Calculated properties

compound & space group & case & functional & cubic forces at classical thermal displacements percent of harmonic & four phonon percent of heat carrying phonons scattering & tunnelling percent of conductivity \\
\hline
LaSb$_3$O$_9$ & Cmcm, No. 63 & for T = 600 K & r²SCAN & 18 & 11 & 16 \\
LiSrN & P4$_2$/mmc, No. 131 & for T = 600 K & r²SCAN & 26 & 13 & 7 \\
Cu$_2$Sc$_2$Ge$_4$O$_{13}$ & P2$_1$/m, No. 11 & for T = 300 K & r²SCAN & 15 & 17 & 17 \\
CaTi2O4-type magnesium chromite & - & for T = 300 K & r2SCAN+U & 13 & 12 & 4 \\
GaCrV$_3$Se$_8$ & R3m, No. 160 & for T = 300 K & r²SCAN & 18 & 2 & 2 \\
Eu$_2$BrClF$_2$ & P4mm, No. 99 & for T = 300 K & r²SCAN & 19 & 10 & 5 \\
Cu3TaTeSe2S & Cm & at 600 K & r²SCAN & 27 & 14 & 4 \\
SrPt(BO3)2 & R-3 & at 600 K & r²SCAN & 19 & 12 & 6 \\